First-principles data

[LDA] SnGe2SiO8 in #12: formation energy = -2.3 eV atom⁻¹